Computed values

[r2SCAN meta-GGA] amorphous InGaZnO4 with a low mass density of 5.24 g cm⁻³, Ga atom (bonded to 4 O; 2.94 Å from the defect) at interstitial H (charge -1; as H on metal; nearest metals Zn at 1.6 Å, In at 2.0 Å, Ga at 2.9 Å, Ga at 3.1 Å and In at 3.3 Å) (remark: not checked against measurements; a learned potential made the glass; usually not the lowest form at this charge; without the cell's charged background, about 0.2 eV higher per unit of positive charge; with the core hole its sign may differ): initial-state Ga 1s binding-energy shift (relative to its element's mean in the defect-free film) = 0.03 eV, initial-state Ga 1s binding-energy shift (relative to the same atom without the defect) = -0.02 eV